Si, molybdenum in an interstitial position, charge +1, spin 1/2, about C3v symmetry, nucleus: Si with 4 Si at 2.35 to 2.36 Å, 4.52 Å from the atom with the most spin, mean of 3 alike by PBEsol on HSE06 geometries (remark: sensitive to the k-mesh) → local spin population from Voronoi analysis 0.003 electrons
4H-SiC, silicon vacancy complexed with fluorine at the carbon position, 4H polytype, charge -2, spin 1/2, on the hexagonal site of Si and the quasi-cubic site of C, about C1 symmetry, nucleus: C with 4 Si at 1.88 to 1.92 Å, 2.91 Å from the atom with the most spin by r2SCAN on HSE06 geometries → local spin population from Voronoi analysis 0.036 electrons